Simulation summary

Al2In2N2PAs in Pmm2, no. 25 by r²SCAN => near-Fermi-level density of states (DOS, window half-width ≈ 0.4 eV) 0.126 states/eV per atom, ω_max(Γ) of the simulation cell 566.9 cm-1, energy of mixing ΔE_mix (reference states: In4N2PAs and Al4N2PAs, both in space group Pmm2) 15.97 meV/atom
Mn2CoGa in P4mm, no. 99 by HSE (remark: doubtful: it relaxed to a cell whose proportions differ from the given one's by over 8%; without LO-TO splitting) => highest optical phonon frequency at Γ 236 cm-1
Y3CuAl3Sn2 in P-62m, no. 189 by GGA-PBEsol (remark: without LO-TO splitting) => highest optical phonon frequency at Γ 301 cm-1
ordered GaP0.8Sb0.2 in Imm2, no. 44, +0.5% (100) biaxial strain by GGA-PBEsol => E(ε) − E(0) 0.560 meV/atom, mean biaxial stress (tension positive) 0.828 GPa
MgTl2SiTe4 in I-42m, no. 121, uniaxial [100] strain of +1.5% by DD-r2SCANH => calculated VBM–CBM gap 1.45 eV
LaTeF in P4/nmm by PET-OMAD-S (machine-learned potential) => bulk elastic modulus 54 GPa
BaCaAg2Sn2 in Imm2, no. 44, -2.25% (100) biaxial strain by mBEEF => near-Fermi-level density of states (DOS, window half-width ≈ 0.2 eV) 0.270 states/eV per atom, E(ε) − E(0) 8.336 meV/atom, mean biaxial stress (tension positive) -2.078 GPa
LaPd4Al3 in R-3m by HSE => V/N 17.7 Å^3/atom